DFT results

MnSn₄ (space group Fmmm, #69), neutral native manganese interstitial (Mnᵢ), manganese-rich, 30 atoms/cell by DFT-HSE06 (remark: doubtful: it includes the strain energy of another functional's geometry) → defect formation energy 0.20 eV
NbW2ReSe8 (space group Imm2), neutral F interstitial, 24-atom cell, from the pure elements by r2SCAN+rVV10 → defect formation energy -0.21 eV
TlCr₅S₈ (space group C2/m, #12), neutral missing sulfur atom (VS) (site 3 of 4), 28-atom host supercell, chemical potentials taken from the elemental phases by DFT-r2SCAN (remark: not the ground state) → defect formation energy 2.79 eV
SrMgRh₂Ge₂ (space group P4mm, #99), neutral missing rhodium atom (VRh), 24-atom host supercell, chemical potentials taken from the elemental phases by DFT-HSE06 (remark: doubtful: it includes the strain energy of another functional's geometry) → defect formation energy 2.36 eV
In3AlP2As2 (space group P3m1), neutral P-on-Al antisite, 32-atom cell, from the pure elements by DFT-HSE06 (remark: doubtful: it includes the strain energy of another functional's geometry) → defect formation energy 3.00 eV
TiPt₃Se₈ (space group P-3m1, #164), neutral selenium-on-platinum antisite (SePt) (site 2 of 2), 36-atom host supercell, chemical potentials taken from the elemental phases by MS0 (remark: doubtful: it includes the strain energy of another functional's geometry) → defect formation energy 2.21 eV
TaMo₁₅ (space group Pm-3m, #221), neutral missing molybdenum atom (VMo) (site 1 of 4), tantalum-rich, 32 atoms/cell by PET-MAD-S 1.6 (machine-learned potential) → defect formation energy 3.12 eV
HfRh₂Ga (space group I4/mmm, #139), neutral missing gallium atom (VGa), 32-atom host supercell, chemical potentials taken from the elemental phases by PET-OMat-S (machine-learned potential) → defect formation energy 2.47 eV
MgHfZr₆ (space group P4/mmm, #123), neutral magnesium-on-zirconium antisite (MgZr) (next to 4 Hf and 8 Zr), 32-atom host supercell, chemical potentials taken from the elemental phases by PET-OMat-S (machine-learned potential) → defect formation energy 0.30 eV
BaCaMgAu₂ (space group I-4m2, #119), neutral missing calcium atom (VCa), 25-atom host supercell, chemical potentials taken from the elemental phases by DFT-r2SCAN → defect formation energy 1.12 eV
InGa₅P₃As₃ (space group P3m1, #156), neutral interstitial lithium (Liᵢ), 36-atom host supercell, chemical potentials taken from the elemental phases by DFT (LDA) (remark: doubtful: it includes the strain energy of another functional's geometry) → defect formation energy 0.09 eV
TiPtSi (space group Pnma, #62), neutral interstitial lithium (Liᵢ), 24-atom host supercell, chemical potentials taken from the elemental phases by MS-B86bl (remark: doubtful: it includes the strain energy of another functional's geometry) → defect formation energy 3.37 eV
InGa₆AsSb₆ (space group Cm, #8), neutral missing gallium atom (VGa) (site 2 of 6), 42-atom host supercell, chemical potentials taken from the elemental phases by PET-OMat-S (machine-learned potential) → defect formation energy 2.29 eV
MgLa₂Y (space group P4mm, #99), neutral lanthanum-on-magnesium antisite (LaMg), 32-atom host supercell, chemical potentials taken from the elemental phases by DFT (LDA) (remark: doubtful: it includes the strain energy of another functional's geometry) → defect formation energy 0.62 eV
Zn₂SSe (space group Pmc2₁, #26), neutral missing selenium atom (VSe) (site 1 of 2), 32-atom host supercell, chemical potentials taken from the elemental phases by MACE-MPA-0 (machine-learned potential) → defect formation energy 3.36 eV
Ag₃In₇Sn₂ (space group P3m1, #156), neutral tin-on-indium antisite (SnIn) (site 2 of 7), 36-atom host supercell, chemical potentials taken from the elemental phases by DFT (LDA) (remark: doubtful: it includes the strain energy of another functional's geometry) → defect formation energy 0.16 eV